Computed values

At the HSE level, Mg on Al's site in rhombohedral LaAlO3 (space group R-3c) (net spin 2 μB at charge +1 and 1 μB at charge 0) (remark: such values missed their lab check) shows an effective phonon energy ħΩ in charge state +1, along the +1/0 configuration coordinate of 26 meV, an E_rel (q = 0, from the q = +1 geometry) of 1.25 eV, a HR factor, q = 0, starting at the q = +1 geometry of 32 and an effective phonon energy ħΩ in charge state 0, along the +1/0 configuration coordinate of 33 meV.
At the PBEsol ΔSCF on HSE06 geometries level, an O atom (bonded to 2 Si at 1.61 to 1.68 Å with an angle of 119°; 3.2 Å from the defect's centre; 0.6 Å into the Si from the interface) at a Si dangling bond (backed by three Si, a model of the Pb1 centre) with P in place of the Si (charge 0; 0.9 Å into the Si from the interface) in a stack of Si4O5N2/Si(001) interface (remark: atoms' shifts narrowly missed their lab check; one small model of the interface; includes this model's interface dipole) shows a core-level shift (CLS) of O 1s from its mean binding energy inside the pristine (defect-free) amorphous Si4O5N2 of -1.29 eV, an O 1s core-level shift in the initial-state approximation, relative to the average for atoms inside the amorphous Si4O5N2 in the absence of the defect of -0.22 eV and an O 1s binding energy shift arising from final-state effects, relative to the average line inside the amorphous Si4O5N2 in the absence of the defect of -1.07 eV.
According to DD-PBE0 on HSE06 geometries, cobalt on the lanthanum site (Co_La) in hexagonal lanthanum oxide (space group P-3m1, trigonal) (charge 0, spin 2, about Cs symmetry, nucleus: Co with 4 O at 1.83 to 1.95 Å, part of the defect and with the most spin) has a spin density integrated over the atom's Voronoi cell of 3.091 electrons.
At the r²SCAN level, Ir_i diffusion in palladium silicide (space group P-62m, hexagonal) shows a net Bader charge of the Ir atom in the transition state of -0.95 e, a m_Ir at the TS of 0 μB, a relaxation volume at the saddle point of 26.9 Å³, a minimum Ir-Si distance at the transition state of 2.29 Å and a minimum Ir-Pd distance at the transition state of 2.63 Å.
At the harmonic transition-state theory on rev-vdW-DF2 level, the reaction Ta(CH3O)4N* + H* → Ta(CH3O)3N* + CH3OH* on N-terminated ε-TaN(10-11) (remark: this method missed its lab check on barriers; the saddle is only one stage's, and another may be higher; a lower path, on which other bonds change too, may exist; a much lower path may exist; DFT didn't follow the whole path) shows a 200 °C forward rate constant per site at unit coverages, log10(k/s⁻¹) of -6.8, a 300 °C forward rate constant per site at unit coverages, log10(k/s⁻¹) of -3.2, a 400 °C forward rate constant per site at unit coverages, log10(k/s⁻¹) of -0.7 and a log10(k_rev/s⁻¹) at 300 °C, per site at unit coverages of 1.0.
At the ωB97M-V/C-PCM//B3LYP-D4 level, acid-assisted Si–F hydrolysis of Si(OH)3-F in water (acid: H3O⁺) (1 extra explicit H2O, 1 M etchant, associative mechanism) (remark: this method missed its lab check; with so few waters the barrier may be far off) shows a Gibbs free energy barrier at 25 °C (largest rise from the reactants or any preceding minimum) of 106.7 kJ mol⁻¹ and a common logarithm of the transition-state theory (TST) rate per bond per second in 1 molar etchant at 25 °C of -5.9.
According to RPBE//r2SCAN+rVV10, the etch step *AlF + *N + HF(g) + H2O(g) → *AlF-F + *N-H + H2O(g) (HF splitting its H-F bond over AlF and N, with H2O as the proton's relay) on AlN(0001) with ¾ ML of F (1 ML = one per top Al) (1.00 nm² cell, site where one nitrogen atom initially has bonds of 1.91, 1.93, 1.94 and 1.95 Å to aluminum) (remark: not checked against measurements; other bonds change too; the polar slab has an unscreened field) has a reaction energy ΔE at the most favourable site found (isolated reactants to isolated products) of -0.63 eV.
According to r²SCAN, V_O near the amorphous-Al2O3/ZnO(11-20) interface (5.3 Å from interface 2 in a-Al2O3, coordinated by 3 Al) (remark: one site in one model; a nearby site is lower; a lower state of another sort isn't counted; not converged with the cell's size; a lower structure may be missing; the same calculation in HSE06 missed its lab check) has an effective electron correlation energy, U_eff, of the defect in charge state +1 of -1.79 eV.
According to LDA on r2SCAN+rVV10 geometries, an unsupported (100) nanosheet comprising 6 cationic layers of orthorhombic Pca21-ZrO2 (polarization axis c, 1×2 in-plane supercell, no surface passivation, 1 Zr replaced by Ca plus 1 O vacancy per 51 Å², substitution in the cation layer nearest the surface) (remark: the same calculation in r2SCAN+rVV10 missed its lab check; the doped film is only metastable; the doped film is only metastable with the dopants in the middle; includes a rearrangement of a face with the dopants in the middle) has a Ca segregation energy relative to the film center, negative when favorable of -1.363 eV per Ca.
At the LC-ωPBE-D3(BJ)/SMD//B3LYP-D4 level, the aqueous oxidation of the Si-Si bond of SiH2-SiH2 in the ring SiH2(SiH2)5 (a cluster model of amorphous silicon) by H2O2 (3 further explicit waters, etchant at 1 mol/L, multistep oxidation) (remark: this method missed its lab check; the change with temperature is unreliable) shows a common logarithm of the transition-state theory (TST) rate per bond per second in 1 molar etchant at 80 °C of -10.9.
According to HSE, the silicon–indium complex (Si_Hf–In_Hf) in monoclinic hafnium oxide (space group P2_1/c, monoclinic) (charge 0, spin 1/2, about C1 symmetry, nucleus: O with 1 O at 2.10 Å and 3 Hf at 2.10 to 2.16 Å, 2.1 Å from the atom with the most spin) (remark: a lower, rearranged state exists) has a spin-up minus spin-down p occupation in the atom's PAW sphere of 0.395 electrons.
According to r²SCAN, H diffusion along the Σ5 (001) twist grain boundary in fcc Rh (remark: this method missed its lab check) has an energy barrier for interstitial hydrogen migration parallel to [310] of 0.25 eV and an energy barrier for interstitial hydrogen migration parallel to [-130] of 0.26 eV.
At the optB88-vdW//rev-vdW-DF2 level, an adlayer of CH3O on Al-terminated D023-ZrAl3(110) (supercell area of 1.47 nm²) (remark: not checked against measurements) shows an E_f/adsorbate (mean) at 0.7 per nm², gas references CH4, H2O and H2 of -0.77 eV, an E_f/adsorbate (mean) at 2.7 per nm², gas references CH4, H2O and H2 of -0.71 eV, an E_f/adsorbate (mean) at 4.1 per nm², gas references CH4, H2O and H2 of -0.62 eV and an E_f/adsorbate (mean) at 5.4 per nm², gas references CH4, H2O and H2 of -0.53 eV.
According to HISS, Y on Sn's site in rutile SnO2 (space group P42/mnm) (net spin 1 μB at charge 0 and 0 μB at charge -1) (remark: such values missed their lab check) has a vertical PL energy, conduction band electron captured by the defect at q = 0 of 1.42 eV and a vertical photoionization energy for hole emission from charge state 0 of 2.64 eV.
According to harmonic transition-state theory on r2SCAN+rVV10//rev-vdW-DF2, the reaction Mo(CH2CHCH2)Cp(CO)2* → Mo(CH2CCH2)Cp(CO)2* + H* on Mo(321) (remark: the same calculation in rev-vdW-DF2 missed its lab check on barriers; an adsorbate's ring lies on the surface, and has nearly left its metal; the barrier may be too low, as DFT didn't follow the whole path; the barrier may be far too high, as the path may not begin at the reactant's lowest pose) has a log10 k_fwd (s⁻¹) at 200 °C of 4.3, a log10 k_fwd (s⁻¹) at 300 °C of 5.9 and a log10 k_fwd (s⁻¹) at 400 °C of 7.0.
According to r2SCAN molecular dynamics, the recoil ejection of GaF from the surface of GaN(10-10) with every top-layer Ga capped by one F and every top-layer N capped by one H (11.17 eV center-of-mass recoil of GaF along the outward normal, with its Ga atom 1.60 Å below the highest atom and 3 Ga-N bonds to the substrate, cell area 0.99 nm², T = 0 K, one trajectory) has a PE gain (t = 11.8 fs) of 1.31 eV, a PE gain (t = 22.3 fs) of 3.30 eV, a PE gain (t = 35.8 fs) of 5.71 eV, a PE gain (t = 53.8 fs) of 7.17 eV, a PE gain (t = 77.8 fs) of 8.34 eV and a PE gain (t = 115.3 fs) of 8.34 eV.
At the r²SCAN level, BAs:Ge (F-43m, [Ge] = 2.3×10²¹ cm⁻³, 6.25% of the B sublattice) (periodic dopants in the neutral charge state, lattice vectors of the r2SCAN-relaxed undoped host, spin-orbit effects omitted) (remark: not checked against measurements; the Fermi level is uncertain) shows an E_F − E_C of 0.437 eV.
At the HSE level, bismuth on the sulfur site (Bi_S) in 1T-hafnium disulfide (space group P-3m1, trigonal) (using elemental reference phases for the atomic chemical potentials) (remark: not checked against measurements) shows a defect formation energy with E_F halfway between the VBM and CBM of 3.59 eV, a q minimizing the formation energy E_f(q) at E_F = E_g/2 above the VBM of 3 e, a ΔE_f(q = +4) with the Fermi energy at the VBM of 0.31 eV, a ΔE_f(q = +3) with the Fermi energy at the VBM of 0.79 eV, a ΔE_f(q = +1) with the Fermi energy at the VBM of 2.67 eV and a ΔE_f(q = 0) with the Fermi energy at the VBM of 3.93 eV.
According to r²SCAN, the recoil ejection of AlCl from the surface of chlorinated α-Al2O3(0001), with 5.1 terminal Cl and 5.1 bridging OH per nm² (kick along the outward normal to the group fragment of 1 Al and 1 Cl as a whole, which has 3 Al-O bonds to the surface and whose Al lies 2.09 Å below the highest atom, 1.37 nm² cell at 0 K) has a pre-kick mean Al-O bond length to the surface of 1.78 Å, a d_Al–Cl (intragroup, before kick) of 2.09 Å, a sum of Bader charges over the group's atoms prior to recoil of 1.66 e, a Bader effective charge of the struck aluminum atom before momentum transfer of 2.45 e and an average net atomic charge (Bader) per O atom bonded to it before the recoil is applied of -1.61 e.
At the r2SCAN+rVV10 level, the reaction Si-O + HBr → Si-Br + H-O of one molecule with one Si-O bond in OSG (SiCOH) with one methyl group per three Si atoms (modeled as Si30C10O55H30) (local geometry of one site selected for a low transition state: Si–O 1.62 Å, Si–O–Si 122°, 4 O nearest neighbours at the attacked Si, 2 Si at the leaving O) (remark: this method missed its lab check on reaction energies; the glass is a bond-switching model; the attacked bond doesn't fully break) shows a reaction energy relative to the gas-phase molecule and the pristine glass (negative = exothermic) of 0.31 eV.
At the r²SCAN level, an O atom (bonded to 2 In, 1 Ga and 1 Zn; 3.16 Å from the defect) at an O vacancy with one H 2.5 Å away (charge -1; as H on metal; the missing O was bonded to 3 In; the metals nearest to the vacant site are In at 1.9 Å, In at 2.2 Å, In at 2.4 Å, In at 2.5 Å and Ga at 3.6 Å) in amorphous 5:1:6 indium-gallium-zinc oxide (remark: not checked against measurements; a learned potential made the glass; it may ionize in a larger cell; metals trap two of the electrons, and in HSE06 such forms are almost never as stable as charge +1; includes a lasting rearrangement of the glass; without the cell's charged background, about 0.2 eV higher per unit of positive charge; with the core hole its sign may differ) shows an initial-state oxygen 1s core-electron binding energy minus its mean value in the film without defects of 0.36 eV and an initial-state contribution to the O 1s binding energy shift, referenced to the same atom with no defect present of -0.28 eV.
According to RPBE on r2SCAN geometries, molybdenum on the platinum site (Mo_Pt) in platinum dialuminide (space group Fm-3m, cubic) (remark: not checked against measurements) has a heat of solution of molybdenum (references: bulk Mo and bulk Pt) of 4.25 eV.
According to r2SCAN with HSE06 band edges, Ti on Al's site in InAl3As4 (space group P-43m) (an ordered alloy) (remark: such peaks were too low in GaN; this method missed its lab check on levels) has a luminescence peak if a centre of charge +1 captures an electron radiatively of 1.15 eV.
According to binary-encounter-Bethe (BEB) theory on G0W0 levels//ωB97X-D3(BJ), gaseous GeBrI2 (name: bromodiiodogermyl radical) (remark: not checked against measurements) has a total EI cross section (10 eV) of 0.190 Å², a total EI cross section (12 eV) of 2.00 Å², a total EI cross section (15 eV) of 5.79 Å², a total EI cross section (20 eV) of 10.7 Å², a total EI cross section (30 eV) of 16.2 Å² and a total EI cross section (50 eV) of 19.1 Å².
According to TASK on r2SCAN geometries, In2O3 (cubic, Ia-3) with 4.17% Se occupancy of the O sublattice (1.9×10²¹ cm⁻³) (periodic dopants in the neutral charge state, lattice vectors of the r2SCAN-relaxed undoped host, spin-orbit effects omitted) (remark: not checked against measurements) has a doping-induced shift of the lowest VBM-derived level of -0.155 eV, a share of the valence-band-edge spectral weight in the lowest split level of 11 %, a valence band edge shift due to doping (second split component from the bottom) of -0.106 eV, a spectral weight (SW) of the second lowest of the levels split from the top of the valence band of 8 %, a doping-induced shift of the third-lowest split valence band edge level of -0.005 eV and a spectral weight of the third-lowest split valence-band-edge level of 61 %.
According to RPBE, the Σ51 (117)[1-10] symmetric tilt grain boundary in fcc Cu (0 K tensile test along the boundary normal without Poisson contraction, 48-site bicrystal, smallest width 2.5 Å, boundary separation 12 Å, cutoff energy 450 eV, strain referenced to the pristine bicrystal length, tensile positive) has a normal stress at 0% strain of -0.4 GPa, a normal stress at 3% strain of 3.7 GPa, a normal stress at 6% strain of 7.2 GPa, a normal stress at 9% strain of 10.1 GPa, a normal stress at 12% strain of 12.5 GPa and a normal stress at 15% strain of 12.7 GPa.
According to r²SCAN, an In atom (bonded to 5 O; to 6 O without the defect; 3.89 Å from the defect) at an O vacancy (charge 0; the missing O was bonded to 1 In, 1 Ga and 1 Zn; nearest metals Zn at 1.6 Å, Ga at 1.6 Å, In at 2.2 Å, Ga at 3.2 Å and Ga at 3.7 Å) in amorphous 3:2:1 indium-gallium-zinc oxide (remark: such values missed their lab check, which had only other elements; a learned potential made the glass; the sign means little, as η is near 1) has a ¹¹⁵In quadrupole coupling C_Q (eQV_zz/h) of -215 MHz and a quadrupolar asymmetry of 0.94.
At the r²SCAN level, an extra Mg atom in amorphous Zn2SiO4 (charge +2, mean over cells' lowest sites) (remark: a learned potential made the glass) shows a Bader charge of Mg of 1.77 e and a total magnetic moment of 0.0 μB.
According to r2SCAN ΔSCF on r2SCAN+rVV10 geometries, a Br atom (bonded to Ga of the surface; accepting 3 H bonds from O) of reacted HBr (split into Br (on Ga) and H (on O)) on (010)-oriented β-Ga2O3 with a hydroxylated surface (terminal OH: 5.8 × 10¹⁴ cm⁻², bridging OH: 5.8 × 10¹⁴ cm⁻²) (adsorbate coverage of 0.73 per nm²) (remark: not checked against measurements; other products may be lower) has a Br 3d5/2 core-electron binding energy shift (ΔCEBE) relative to Br bound to H in an isolated HBr molecule of -3.68 eV, a Br 3d5/2 binding-energy shift excluding final-state relaxation, relative to Br bound to H in gaseous HBr of -1.39 eV and a screening contribution to the Br 3d5/2 binding energy shift with respect to Br bound to H in gaseous HBr of -2.29 eV.
At the r2SCAN+rVV10 level, the band of the skeletal bend at CH bonded to two C and Ru (the lower in wavenumber of 2 such; 2 modes per cell) at the reacting site after the step RuCp2 → Ru(C5H5)* + C5H5* on clean (110) surface of tantalum (1.2 nm² surface cell) (remark: such values missed their lab check in r2SCAN+rVV10; the product may have lower forms) shows a mean harmonic wavenumber weighted by IR intensity of 585 cm-1 and a harmonic vibrational frequency upon H-to-D isotopic substitution of 519 cm-1.
At the r2SCAN+rVV10//rev-vdW-DF2 level, CoH(PF3)4 adsorbed on the I-precovered (3.8 nm⁻²), Co/Si-terminated CoSi(100) surface (supercell area of 1.56 nm²) (remark: the same calculation in rev-vdW-DF2 missed its lab check on clean surfaces; the search may have missed a lower arrangement of the layer; the slab's lower magnetic state isn't used) shows a binding energy to the surface (negative if bound) of -0.90 eV and a ΔE_ads relative to the clean surface (positive = weaker adsorption) of -0.06 eV.
At the GGA-PBEsol level, Mg randomly substituted for W in tungsten (space group Im-3m, cubic) (3.0 defects per 100 lattice sites) shows a ρ of 19.1 g/cm^3 and a volume change relative to the perfect crystal with the same number of lattice sites (uncertainty at least 0.5 percentage points) of 0.1 %.